First-principles data

When an O atom (neighbours Ga at 1.86 Å (which has 4 O), Ga at 1.87 Å (4 O), In at 2.17 Å (6 O)) in amorphous In-Ga mixed oxide with a molar In-to-Ga ratio of 1:5 (undefected host, quenched structure no. 8, broadening width 1 eV, energies corrected to reproduce the experimental peak in ZnO) is calculated with r²SCAN with a full core hole (remark: such values missed their lab check; a learned potential made the glass), the onset of the O K-edge absorption (where the cross-section reaches 0.25 Mb) is 532.47 eV, the centroid of the O K-edge absorption (over 528 to 548 eV) is 538.64 eV, the peak energy of the O K-edge absorption (1st of 3 peaks) is 534.2 eV, the peak energy of the O K-edge absorption (2nd of 3 peaks) is 538.0 eV and the peak energy of the O K-edge absorption (3rd of 3 peaks) is 544.7 eV.
When an O atom (neighbours Ga at 1.82 Å (which has 4 O), Ga at 1.86 Å (4 O), Zn at 2.02 Å (4 O); 2.41 Å from the defect) at an O vacancy (charge +2; the missing O was bonded to 3 Ga and 1 Zn; nearest metals Ga at 2.1 Å, Zn at 2.3 Å, Ga at 2.4 Å, Ga at 2.4 Å and Ga at 3.1 Å) in low-density a-InGaZnO4 (ρ = 5.53 g/cm³) (spectral broadening 1 eV, measured ZnO peak used as the energy calibration standard) is calculated with r²SCAN with half a core hole (remark: such values missed their lab check; a learned potential made the glass), the onset of the O K-edge absorption (where the cross-section reaches 0.25 Mb) is 532.62 eV, the centroid of the O K-edge absorption (over 528 to 548 eV) is 538.92 eV and the peak energy of the O K-edge absorption (the only peak) is 537.4 eV.
We ran r²SCAN with half a core hole on an O atom (neighbours Ga at 1.82 Å (which has 4 O), Zn at 1.89 Å (3 O), Ga at 1.91 Å (4 O); 2.81 Å from the defect) at an O vacancy (charge 0; the missing O was bonded to 2 Ga and 1 Zn; nearest metals Zn at 1.4 Å, Ga at 1.7 Å, Ga at 3.0 Å, Ga at 3.1 Å and Ga at 3.4 Å) in amorphous Ga-Zn mixed oxide with a molar Ga-to-Zn ratio of 1:1 (spectral broadening 1 eV, measured ZnO peak used as the energy calibration standard) (remark: such values missed their lab check; a learned potential made the glass) and found that its onset of the O K-edge absorption (where the cross-section reaches 0.25 Mb) is 532.48 eV, its centroid of the O K-edge absorption (over 528 to 548 eV) is 539.27 eV and its peak energy of the O K-edge absorption (the only peak) is 538.8 eV.
When an O atom (neighbours Zn at 1.84 Å (which has 3 O), Zn at 1.96 Å (4 O), Zn at 1.96 Å (4 O), Zn at 2.21 Å (5 O)) in amorphous In-Zn mixed oxide with a molar In-to-Zn ratio of 1:5 (undefected host, quenched structure no. 6, broadening width 1 eV, energies corrected to reproduce the experimental peak in ZnO) is calculated with LAK with a full core hole on r²SCAN geometries (remark: such values missed their lab check; a learned potential made the glass), the onset of the O K-edge absorption (where the cross-section reaches 0.25 Mb) is 531.73 eV, the centroid of the O K-edge absorption (over 528 to 548 eV) is 538.96 eV, the peak energy of the O K-edge absorption (1st of 2 peaks) is 534.4 eV and the peak energy of the O K-edge absorption (2nd of 2 peaks) is 544.0 eV.